r2SCAN meta-GGA predicts that the neutral Sn(i) defect in trigonal NbSnPtS6 (P3m1) (36-atom supercell, elemental reference states) (remark: doubtful: it includes the strain energy of another functional's geometry) has a defect formation enthalpy ΔHf of 0.89 eV.
r2SCAN+rVV10 gives the neutral Nb(i) defect in trigonal Hf3NbS8 (P-3m1) (36-atom supercell, elemental reference states) (remark: doubtful: it includes the strain energy of another functional's geometry) a defect formation enthalpy ΔHf of -1.68 eV.
vdW-DF2 gives the neutral V(Al) defect (12-fold site) in trigonal CoAl6Si2 (P31m) (27-atom supercell, elemental reference states) (remark: doubtful: it includes the strain energy of another functional's geometry) a defect formation enthalpy ΔHf of 0.71 eV.
MACE-MPA-0 (machine-learned potential) predicts that the neutral V(Te) defect (next to 3 Ba, 2 Ca and 1 Y) in monoclinic Ba2CaYTe4 (P2/m) (32-atom supercell, elemental reference states) has a defect formation enthalpy ΔHf of 4.05 eV.
optB88-vdW gives a neutral B vacancy in MgRh2PtB (P4/mmm) (30-atom cell, from the pure elements) (remark: doubtful: it includes the strain energy of another functional's geometry) a defect formation enthalpy ΔHf of 0.48 eV.
r2SCAN meta-GGA gives the neutral V(Sn) defect (5-fold site) in orthorhombic Au6InSn3 (Cmc21) (40-atom supercell, elemental reference states) a defect formation enthalpy ΔHf of 0.76 eV.
SevenNet-0+D3(BJ) (machine-learned potential) predicts that the neutral V(In) defect (site 1 of 2) in rhombohedral CaIn2SnO6 (R3) (30-atom supercell, elemental reference states) (remark: doubtful: the cell, or its vacuum, may be too small for this result) has a defect formation enthalpy ΔHf of 7.88 eV.
WC gives the neutral V(Ta) defect in tetragonal Ta4CoSi (I422) (24-atom supercell, elemental reference states) (remark: doubtful: it includes the strain energy of another functional's geometry) a defect formation enthalpy ΔHf of 4.14 eV.
PET-OMat-S (machine-learned potential) gives the neutral N(P) defect (next to 4 Al) in trigonal In2Al2NP3 (P3m1) (32-atom supercell, elemental reference states) a defect formation enthalpy ΔHf of 0.20 eV.
HSE06 hybrid DFT gives the neutral Ni(Al) defect (site 4 of 4) in monoclinic Rh2Ni5Al7 (P2/m) (28-atom supercell, elemental reference states) (remark: doubtful: it includes the strain energy of another functional's geometry) a defect formation enthalpy ΔHf of 1.94 eV.
DFT (PBEsol) predicts that the neutral V(Ba) defect in tetragonal BaPt2Zn2 (I4/mmm) (25-atom supercell, elemental reference states) has a defect formation enthalpy ΔHf of 3.93 eV.
DFT (PBEsol) predicts that the neutral V(N) defect (next to 3 In and 1 Sc) in rhombohedral ScIn3GaN5 (R3m) (30-atom supercell, elemental reference states) has a defect formation enthalpy ΔHf of 1.73 eV.